Calculated properties

formula	space group	system	method	remark	result	measured
wurtzite cadmium(II) selenide	-	at 0.5 gigapascals	PBEsol on HSE06 bands with spin–orbit coupling	-	electron mobility at 300 K (mean over directions) 714.3 cm²/(V s); electron mobility at 300 K (in the basal plane) 708.4 cm²/(V s); electron mobility at 300 K (along c) 726.0 cm²/(V s); hole mobility at 300 K (mean over directions) 39.64 cm²/(V s); hole mobility at 300 K (in the basal plane) 42.50 cm²/(V s); hole mobility at 300 K (along c) 33.91 cm²/(V s)	CdSe (P63mc): electron mobility = 650 cm²/(V s) (300 K, undoped); CdSe (P63mc) at ambient pressure: electron mobility = 650 cm²/(V s) (298 K), hole mobility = 75 cm²/(V s) (300 K); CdSe (hexagonal (α), P63mc) at ambient pressure: electron mobility = 650 cm²/(V s), hole mobility = 75 cm²/(V s)
3R-MoTe2	R3m	-1.5% biaxial strain in the (0001) plane	PBEsol on HSE06 bands with spin–orbit coupling	doubtful	electron mobility at 300 K (mean over directions) 142.5 cm²/(V s); electron mobility at 300 K (in the strained plane, on average) 132.4 cm²/(V s); electron mobility at 300 K (normal to the strained plane) 162.7 cm²/(V s); hole mobility at 300 K (normal to the strained plane) 0.919 cm²/(V s)	-